Calculated properties

1. AgIr<sub>4</sub>Sc<sub>5</sub> (P4/mmm): r2SCAN B<sub>0</sub> 146 GPa
2. Pd<sub>3</sub>CaB (Cmcm): r2SCAN density of states at the Fermi level 0.49 per eV per atom
3. ZnAg<sub>2</sub>P<sub>2</sub>S<sub>6</sub> (C2/c): r2SCAN+rVV10 avg. Bader charge (Ag) 0.44 e, avg. Bader charge (Zn) 1.02 e, avg. Bader charge (P) 1.24 e, avg. Bader charge (S) -0.73 e
4. Bi<sub>5</sub>Rh<sub>2</sub> (C2/c): r2SCAN+rVV10 ω<sub>p</sub> 3.24 eV, root-mean-square Fermi velocity 4.39 ×10⁵ m/s, λ × ρ<sub>0</sub> 22.4 ×10⁻¹⁶ Ω m², smallest principal plasma frequency 2.78 eV, maximum plasma frequency 3.85 eV, resistivity–mean free path product along the best axis 16.6 ×10⁻¹⁶ Ω m²